DFT results

bare θ-TaN(0001), ending in Ta, N atom (in C2H6N; bonded to 2 C, and to 3 Ta of the surface) of reacted SiMe2(NMe2)2 (split into C4H12NSi (on Ta) and C2H6N (on Ta)), coverage 1.12 × 10¹⁴ cm⁻²
functional: r2SCAN on r2SCAN+rVV10 geometries
remark: the surface is metastable, as it has a lower form; other products may be lower
initial-state Bader charge of N (no core hole): -1.32 e
final-state Bader charge of N, including the core-hole charge: -1.24 e
core-hole-induced increase in the adsorbate's Bader electron count (overestimates CT): 0.62

(0001) face of low quartz (α-SiO$_{2}$), terminated by geminal silanols at 9.7 per nm², N atom (in C6H20AlN3; bonded to 2 C and Al) of reacted Al(NMe2)3 (turned into C6H20AlN3 (with H2 from the slab, on O)), coverage 0.70 × 10¹⁴ cm⁻²
functional: r2SCAN on r2SCAN+rVV10 geometries
remark: other products may be lower
initial-state Bader charge of N (no core hole): -1.52 e
final-state Bader charge of N, including the core-hole charge: -1.31 e
core-hole-induced increase in the adsorbate's Bader electron count (overestimates CT): 0.08

β-silicon nitride in P6$_{3}$/m, complex formed by a Hf atom occupying a Si lattice site and a Hf atom occupying a Si lattice site, charge -2, atom: N with 1 Si at 1.63 Å and 2 Hf at 1.99 to 2.00 Å, 2.0 Å from the defect
functional: DFT-r2SCAN
ground-state partial charge on nitrogen from Bader analysis: -1.92 e
Bader charge difference Δq of N (defective minus pristine crystal): 0.39 e

clean monoclinic HfO$_{2}$($\bar{1}$11) slab, N atom (bonded to 2 N, and to Hf of the surface) of intact adsorbed benzotriazole, coverage 0.76 × 10¹⁴ cm⁻²
functional: r2SCAN on r2SCAN+rVV10 geometries
remark: at best metastable, as a reacted form is lower
initial-state Bader charge of N (no core hole): -0.13 e

hydroxylated β-Ga$_{2}$O$_{3}$(010) surface with 5.8 terminal and 5.8 bridging OH groups per nm², N atom (in C8H26HfN4; bonded to 2 C and Hf; one of 2 alike) of reacted Hf(NMe2)4 (turned into C8H26HfN4 (with H2 from the slab, on O)), coverage 0.73 × 10¹⁴ cm⁻²
functional: r2SCAN on r2SCAN+rVV10 geometries
remark: other products may be lower
initial-state Bader charge of N (no core hole): -1.26 e
final-state Bader charge of N, including the core-hole charge: -1.19 e
core-hole-induced increase in the adsorbate's Bader electron count (overestimates CT): 0.14

clean AlN(10$\bar{1}$0) surface, surface N atom (bonded to 3 Al, and to W of the adsorbate; 0.1 Å above the adsorbate-free surface's top heavy atom; one of 2 alike) beside reacted W(NtBu)2(NMe2)2 (split into C10H24N3W (on Al and N) and C2H6N (on Al)), coverage 0.59 × 10¹⁴ cm⁻²
functional: r2SCAN on r2SCAN+rVV10 geometries
remark: other products may be lower
initial-state Bader charge of N (no core hole): -2.12 e
final-state Bader charge of N, including the core-hole charge: -1.64 e
range (max − min) of N 1s shifts over like atoms in the initial-state approximation: 0.07 eV

clean GaN(10$\bar{1}$0) surface, surface N atom (bonded to 3 Ga, and to C of the adsorbate; 0.1 Å below the adsorbate-free surface's top heavy atom) beside intact adsorbed Mo(CO)6, coverage 1.01 × 10¹⁴ cm⁻²
functional: r2SCAN on r2SCAN+rVV10 geometries
initial-state Bader charge of N (no core hole): -1.50 e
final-state Bader charge of N, including the core-hole charge: -1.32 e

bare Al(111) surface, N atom (in C2H6N; bonded to 2 C, and to Al of the surface) of reacted Sn(NMe2)4 (split into C6H18N3Sn (on Al) and C2H6N (on Al)), coverage 0.91 × 10¹⁴ cm⁻²
functional: r2SCAN on r2SCAN+rVV10 geometries
remark: other products may be lower
initial-state Bader charge of N (no core hole): -1.48 e
final-state Bader charge of N, including the core-hole charge: -1.31 e
core-hole-induced increase in the adsorbate's Bader electron count (overestimates CT): 0.49

amorphous HfO2 between TaN(001) electrodes with 4.8 more O per nm², N atom (bonded to 1 Ta at 1.90 Å and 2 Hf at 2.19 Å; 0.1 Å from the defect's centre; 1.9 Å into the amorphous HfO2 from the electrode's outer plane) at an O vacancy (2.0 Å into the amorphous HfO2 from the electrode's outer plane) in a stack
functional: DFT-r2SCAN
remark: one small model of the interface; the stack has a lower, rebuilt form; includes a wider rearrangement of the stack; atoms move off their sites
ground-state atoms-in-molecules (AIM) charge on N: -1.64 e
core-hole-induced increase in on-site electron occupation for bands within about 1 eV of E$_{F}$: 0.00

one additional N atom incorporated in an amorphous TaC matrix, one supercell, lowest-energy site, Ta at 2.08, 2.15, 2.16, 2.26 and 2.39 Å
functional: DFT-r2SCAN
remark: a learned potential made the glass
Bader effective charge of N: -1.67 e
approximate partial atomic volume of nitrogen: 1.7 Å³
max. host atom displacement (C moves most): 0.18 Å

cubic indium(III) phosphide in F$\bar{4}$3m, complex formed by a Si atom occupying an In lattice site and a N atom occupying a P lattice site, charge +1, atom: N with 1 Si at 1.79 Å and 3 In at 2.39 Å, part of the defect
functional: DFT-r2SCAN
ground-state partial charge on nitrogen from Bader analysis: -1.65 e

NH$_{2}$/H-terminated Si(100)-(2×1) (one of each per dimer, all NH$_{2}$ on the same side of the dimer row), N atom (bonded to 3 Si of the surface) of reacted NF3 (split into N (on Si) and 3 × F (on Si)), coverage 0.85 × 10¹⁴ cm⁻²
functional: r2SCAN on r2SCAN+rVV10 geometries
remark: other products may be lower
initial-state Bader charge of N (no core hole): -2.28 e
final-state Bader charge of N, including the core-hole charge: -1.74 e
core-hole-induced increase in the adsorbate's Bader electron count (overestimates CT): 0.44

hydroxylated α-Al$_{2}$O$_{3}$(0001) surface with 15.3 bridging OH groups per nm², N atom (in a molecule with no bond to the surface; bonded to 2 C and Ta; N-C 1.44 to 1.45 Å, N-Ta 2.03 Å; one of 4 alike) of intact adsorbed Ta(NMe2)5, coverage 0.73 × 10¹⁴ cm⁻²
functional: r2SCAN on r2SCAN+rVV10 geometries
initial-state Bader charge of N (no core hole): -1.26 e
final-state Bader charge of N, including the core-hole charge: -1.20 e
core-hole-induced increase in the adsorbate's Bader electron count (overestimates CT): 0.05
range (max − min) of N 1s shifts over like atoms in the initial-state approximation: 0.20 eV

bare anatase-phase TiO$_{2}$ (101) substrate, N atom (in C4H12HfN2; bonded to 2 C and Hf, and to Ti of the surface) of the adsorbed product of the step Hf(NMe2)3* → Hf(NMe2)2* + NMe2* (earlier: Hf(NMe2)4 dissociates at its bond to NMe2), coverage 0.86 × 10¹⁴ cm⁻²
functional: r2SCAN on r2SCAN+rVV10 geometries
remark: the product may have lower forms
initial-state Bader charge of N (no core hole): -1.28 e
final-state Bader charge of N, including the core-hole charge: -1.21 e
core-hole-induced increase in the adsorbate's Bader electron count (overestimates CT): 0.29

bare h-La$_{2}$O$_{3}$(0001), N atom (bonded to 2 C and Hf) of intact adsorbed Hf(NMe2)4, coverage 0.83 × 10¹⁴ cm⁻²
functional: r2SCAN on r2SCAN+rVV10 geometries
remark: a little less sure, as it converged slowly
final-state Bader charge of N, including the core-hole charge: -1.21 e
core-hole-induced increase in the adsorbate's Bader electron count (overestimates CT): 0.18

bare bixbyite In2O3(111), N atom (bonded to 2 H and C, and to In of the surface; donating an H bond to O) of intact adsorbed aniline, coverage 0.56 per nm²
functional: r2SCAN on r2SCAN+rVV10 geometries
initial-state Bader charge of N (no core hole): -1.32 e
final-state Bader charge of N, including the core-hole charge: -1.30 e
core-hole-induced increase in the adsorbate's Bader electron count (overestimates CT): 0.21

bare Cu(100) surface, N atom (in NH2; bonded to 2 H, and to 2 Cu of the surface; one of 2 alike) of the adsorbed product of the step N2H4 → NH2* + NH2* (N2H4 dissociates at its N-N bond), coverage 0.99 × 10¹⁴ cm⁻²
functional: r2SCAN on r2SCAN+rVV10 geometries
remark: the product may have lower forms
initial-state Bader charge of N (no core hole): -1.24 e
final-state Bader charge of N, including the core-hole charge: -1.22 e
core-hole-induced increase in the adsorbate's Bader electron count (overestimates CT): 0.55

TiN(001)/m-HfO$_{2}$(010)/TiN(001) stack, N atom (bonded to 1 N at 1.40 Å and 4 Ti at 1.99 to 2.15 Å; 2.4 Å from the defect's centre; 0.4 Å into the electrode from the electrode's outer plane) at interstitial F (2.3 Å into the electrode from the electrode's outer plane) in a stack
functional: DFT-r2SCAN
remark: one small model of the interface; the stack has a lower, rebuilt form; includes a wider rearrangement of the stack; atoms move off their sites
ground-state atoms-in-molecules (AIM) charge on N: -1.07 e

clean TiN(100) surface, surface N atom (bonded to 5 Ti, and to C of the adsorbate; level with the adsorbate-free surface's top heavy atom) beside intact adsorbed CF2, coverage 0.86 × 10¹⁴ cm⁻²
functional: r2SCAN on r2SCAN+rVV10 geometries
initial-state Bader charge of N (no core hole): -1.68 e
final-state Bader charge of N, including the core-hole charge: -1.43 e

clean (010)-oriented NiSi surface (Pnma convention, b shorter than a and c), N atom (in C3H10NSi; bonded to H and Si, and to Si of the surface) of reacted SiMe3(NHSiMe3) (split into C3H9Si (on Si) and C3H10NSi (on Si)), coverage 0.44 × 10¹⁴ cm⁻²
functional: r2SCAN on r2SCAN+rVV10 geometries
remark: the thin slab distorts; the surface is metastable, as it has a lower form; other products may be lower
initial-state Bader charge of N (no core hole): -1.95 e
final-state Bader charge of N, including the core-hole charge: -1.57 e
core-hole-induced increase in the adsorbate's Bader electron count (overestimates CT): 0.44

bare Co(0001) surface, N atom (in C6H14N; bonded to 2 C, and to 2 Co of the surface) of the adsorbed product of the step SiH3(NiPr2) → SiH3* + NiPr2*, coverage 1.19 × 10¹⁴ cm⁻²
functional: r2SCAN on r2SCAN+rVV10 geometries
remark: the product may have lower forms
initial-state Bader charge of N (no core hole): -1.11 e
final-state Bader charge of N, including the core-hole charge: -1.13 e
core-hole-induced increase in the adsorbate's Bader electron count (overestimates CT): 0.67

bare Ni(111) surface, N atom (in C2H6N; bonded to 2 C, and to 2 Ni of the surface) of the adsorbed product of the step Ti(NMe2)4 → Ti(NMe2)3* + NMe2*, coverage 1.20 × 10¹⁴ cm⁻²
functional: r2SCAN on r2SCAN+rVV10 geometries
remark: the product may have lower forms
initial-state Bader charge of N (no core hole): -1.11 e
final-state Bader charge of N, including the core-hole charge: -1.15 e
core-hole-induced increase in the adsorbate's Bader electron count (overestimates CT): 0.70

hydroxylated wz-ZnO(0001) (5.6 μ-OH nm⁻²), N atom (in C6H15InN; bonded to 3 C; accepting an H bond from O) of the adsorbed product of the step O-H* + InMe2(dmp) → O-InMe(dmp)* + CH4 (dmp = 3-dimethylaminopropyl), coverage 0.92 × 10¹⁴ cm⁻²
functional: r2SCAN on r2SCAN+rVV10 geometries
remark: the slab has an unscreened polarization field; the product may have lower forms
initial-state Bader charge of N (no core hole): -1.14 e
final-state Bader charge of N, including the core-hole charge: -1.15 e
core-hole-induced increase in the adsorbate's Bader electron count (overestimates CT): 0.13

BN in F-43m, Be on B's site, charge -1
functional: DFT-r2SCAN
N Bader charge averaged over 3 atoms located 1.6 Å from the center of the defect: -2.25 e
net atomic charge from Bader analysis for one N atom 1.7 Å from the center of the defect: -2.25 e
B Bader charge averaged over 11 atoms located 2.5 Å from the center of the defect: 2.20 e

4H-SiC in P63mc, N on C's site next to S on C's site, 4H polytype, charge +1, on the C site with 4 Si at 1.88 to 1.90 Å and the C site with 4 Si at 1.89 Å, atom: N with 4 Si at 1.82 to 2.06 Å, part of the defect
functional: DFT-r2SCAN
ground-state partial charge on nitrogen from Bader analysis: -2.30 e

bare Ge(100), with buckled dimers (p(2×2)), N atom (in C2H6N; bonded to 2 C, and to Ge of the surface) of the adsorbed product of the step Sn(NMe2)4 → Sn(NMe2)3* + NMe2*, coverage 0.78 per nm²
functional: r2SCAN on r2SCAN+rVV10 geometries
remark: the product may have lower forms
initial-state Bader charge of N (no core hole): -1.26 e
final-state Bader charge of N, including the core-hole charge: -1.19 e
core-hole-induced increase in the adsorbate's Bader electron count (overestimates CT): 0.30